Computed values

compound & system & functional & remark & mean Nb polar displacement along the a axis [Å] & mean Nb polar displacement ⟨u$_b$⟩ [Å] & mean Nb polar displacement along the c axis [Å] \\
\hline
perovskite compound KNbO$_3$ & (111) film at -2% biaxial strain, space group R3m, pseudocubic axes a ≤ b ≤ c & r2SCAN+rVV10 & not checked against measurements & 0.096 & 0.096 & 0.096 \\